Simulation summary

When trigonal Rb2LuScS4 (space group P-3m1) is calculated with r²SCAN+rVV10, the distance to the next valence band is 0.00 eV.
When K2UHfN4 (space group P2/m) is calculated with r2SCAN, the distance to the next valence band is 0.56 eV.
When cubic double perovskite Rb2NaBiF6 is calculated with r2SCAN, the distance to the next valence band is 1.91 eV.
When monoclinic Na5GeP3 (space group P21/c) is calculated with r2SCAN, the distance to the next valence band is 0.00 eV.
We ran r²SCAN+rVV10 on cubic Fr2NaLaCl6 (space group Fm-3m) and found that its distance to the next valence band is 0.00 eV.
When yavapaiite-type BaGe(PO4)2 (space group C2/m) is calculated with r2SCAN, the distance to the next valence band is 0.07 eV.
We ran r2SCAN on NaDySeS (space group R3m) and found that its distance to the next valence band is 0.00 eV.
We ran r²SCAN+rVV10 on tetragonal AgGaAt4 (space group I-4) and found that its distance to the next valence band is 0.00 eV.
When tetragonal Na2Mg2AsP (space group P4mm) is calculated with r2SCAN, the distance to the next valence band is 0.00 eV.
When MgHg4S5 (space group I-4m2) is calculated with r²SCAN+rVV10, the distance to the next valence band is 0.00 eV.
We ran r2SCAN on monoclinic LaTiF7 (space group P21/c) and found that its distance to the next valence band is 0.00 eV.
When monoclinic Cs3Pr2NdSe6 (space group C2/m) is calculated with r²SCAN+rVV10, the distance to the next valence band is 0.00 eV.
We ran r²SCAN+rVV10 on CsLi2Cl2F (space group Cmcm) and found that its distance to the next valence band is 0.00 eV.
When monoclinic SrCaLaSbO6 (space group Pc) is calculated with r2SCAN, the distance to the next valence band is 0.00 eV.
We ran r2SCAN on Na2MgTeS4 (space group Imma) and found that its distance to the next valence band is 0.18 eV.
We ran r2SCAN on orthorhombic AgSCN (space group Pnnm) and found that its distance to the next valence band is 0.00 eV.
We ran r2SCAN on tetragonal La3Ge6N11 (space group P4bm) and found that its distance to the next valence band is 0.00 eV.
When triclinic C12H15ClO3 (space group P-1) is calculated with r²SCAN+rVV10, the distance to the next valence band is 0.01 eV.
We ran r²SCAN+rVV10 on tetragonal NaCuIn2Se4 (space group I-4) and found that its distance to the next valence band is 0.03 eV.
When tetragonal K5Se3 (space group I4/m) is calculated with r²SCAN+rVV10, the distance to the next valence band is 0.00 eV.
When orthorhombic C4H14GaN (space group Pnma) is calculated with r²SCAN+rVV10, the distance to the next valence band is 0.00 eV.
We ran r2SCAN on CuMg2InS4 (space group I-42m) and found that its distance to the next valence band is 0.00 eV.
We ran r2SCAN on orthorhombic ZnInGaO4 (space group Cmcm) and found that its distance to the next valence band is 0.07 eV.
We ran r²SCAN+rVV10 on orthorhombic C8H2Cl2N2O2 (space group Pnma) and found that its distance to the next valence band is 0.00 eV.